Simulation summary

r2SCAN+rVV10 gives MnRhBi (F-43m) an atomic volume of 20.1 Å^3/atom.

PBEsol gives SrCO3 (R3m) (+1% uniaxial strain along [1-100]) a lowest zone-center optical phonon frequency (negative if imaginary) of 118.3 cm⁻¹, a one-third of the trace of the high-frequency dielectric tensor of 2.902 and a n_avg (long-wavelength limit, mean over directions) of 1.704. Measurements on unstrained SrCO3 (Pnma) find a refractive index of 1.61 (at 589 nm).

HSE06 gives WMo (P2_1/m) a calculated energy band gap of 0.00 eV.

r2SCAN+rVV10 predicts that ZrMn2O6 (P-31m) (at 2.5 GPa) (remark: not the ground state) has an atomic volume of 10.2 Å^3/atom.

HSE12s gives RuIrAu2 (I-4m2) an atomic volume of 15.3 Å^3/atom.

PBEsol predicts that RbReCl6 (R-3) (+1% biaxial strain in the (10-10) plane) has a lowest zone-center optical phonon frequency (negative if imaginary) of 37.16 cm⁻¹.

SevenNet-0 (machine-learned potential) predicts that delafossite CuInO2 (R-3m) (+2.4% shear strain between [0001] and [1-100]) has a lowest zone-center optical phonon frequency (negative if imaginary) of 109.4 cm⁻¹.

r²SCAN predicts that Ti2HfSb (P4/mmm) (on the lattice of Ti2NbSb) has a 300 K lattice-scattering resistivity in the basal plane of 70.27 μΩ-cm, an e-ph resistivity at 300 K (I ∥ c) of 45.72 μΩ-cm, a dimensionless electron–phonon coupling λel-ph of 0.599 and an electron mean free path at 300 K of 2.456 nm.

PET-OMat-S (machine-learned potential) predicts that Sr2AsCl (R-3m) has an elastic constant C44 of 15.01 GPa, a Poisson's ratio (Voigt–Reuss–Hill average) of 0.236, a speed of sound (longitudinal, polycrystalline) of 3.674 km/s, a polycrystalline transverse sound velocity of 2.160 km/s and a Debye temperature derived from elastic moduli of 224.4 K.

HSE06 gives RhInSn (Ima2) an atomic volume of 19.6 Å^3/atom.

LDA (VWN) predicts that V4NiZn (P4/mmm) has a density of states N(E) averaged over approximately EF ± 0.2 eV of 0.997 states/eV per atom.

PBEsol gives Cd3InGa2Sb3S3 (Cm) an atomic volume of 27.6 Å^3/atom.

PBEsol predicts that Y2CoRu3P4 (C222) has a formation enthalpy of -1.09 eV per atom.

r²SCAN gives SrAlInSnO6 (R3) a calculated energy band gap of 2.71 eV.

r²SCAN predicts that Ga3ScO6 (R-3) has an atomic volume of 10.5 Å^3/atom.

PBEsol gives In4BP4Sb (R3m) (at 3 GPa) an atomic volume of 23.2 Å^3/atom.

PBEsol predicts that Sr2CdMoO6 (I4/m) has a formation enthalpy of -2.34 eV per atom.

SevenNet-l3i5 (machine-learned potential) gives Cu4Hg2SiGeS8 (Pm) a formation enthalpy of -0.34 eV per atom.

SevenNet-l3i5 (machine-learned potential) predicts that Ba2Y2Li3Ag (I4mm) (remark: doubtful: it relaxed to a cell whose proportions differ from the given one's by over 8%) has an atomic volume of 32.4 Å^3/atom.

PBEsol gives Au2Ag2SnSb (I4mm) an atomic volume of 19.9 Å^3/atom.

PBEsol gives Hf2RuAl3 (R-3m) a ρλ figure of merit for basal-plane transport of 13.93 10⁻¹⁶ Ω m², an out-of-plane (c-axis) ρλ product of 10.04 10⁻¹⁶ Ω m², a Poisson's ratio (Voigt–Reuss–Hill average) of 0.257, a speed of sound (longitudinal, polycrystalline) of 5.468 km/s, a polycrystalline transverse sound velocity of 3.126 km/s and a Debye temperature derived from elastic moduli of 406.6 K.

r²SCAN predicts that AuBGeO4 (I-4) has a conduction-band effective mass of 0.37 m₀.

r2SCAN+SOC predicts that Ba10InGa (I4/mmm) has an atomic volume of 56.1 Å^3/atom.

r²SCAN gives YPd (Cmcm) (+1.2% uniaxial strain along [010]) (remark: without LO-TO splitting) a highest optical phonon frequency at Γ of 164 cm⁻¹.

PBEsol predicts that Sc4As3Te (Cmmm) (remark: without LO-TO splitting) has a highest optical phonon frequency at Γ of 279 cm⁻¹.

r²SCAN predicts that Al4N2PSb (Pm) (+1.5% uniaxial strain along [001], other dimensions held) has a calculated energy band gap of 0.00 eV.

PBEsol gives VPd3 (Pm-3m) (+0.75% uniaxial strain along [111]) (remark: not the ground state) a lowest zone-center optical phonon frequency (negative if imaginary) of 138.3 cm⁻¹.

r²SCAN predicts that LiSrZnF6 (P312) has a formation enthalpy of -2.93 eV per atom.

PET-MAD-S 1.6 (machine-learned potential) predicts that Hg2Mg2S3Se (Pmm2) has a bulk modulus B of 54 GPa.

vdW-DF3-opt1 gives Mo4S7Te (R3m) a calculated energy band gap of 0.00 eV.

HSE06 predicts that Ba2CuIn (Fm-3m) has an elastic constant C44 of 15.12 GPa, a Poisson's ratio (Voigt–Reuss–Hill average) of 0.322, a speed of sound (longitudinal, polycrystalline) of 2.559 km/s, a polycrystalline transverse sound velocity of 1.312 km/s and a Debye temperature derived from elastic moduli of 132.3 K.

SOGGA gives Hf3ZrSe8 (P-3m1) (remark: doubtful: it includes the strain energy of another functional's geometry) a formation enthalpy of -1.30 eV per atom.